Calculations on an isolated Ru adatom on W(110) whose top layer contains Pb at a fraction of 1/4 with r²SCAN+rVV10 (remark: the adatom is metastable, as it's lower once it enters or rearranges the surface; the added element's arrangement is assumed) yield an adatom–surface-atom exchange energy of -1.709 eV.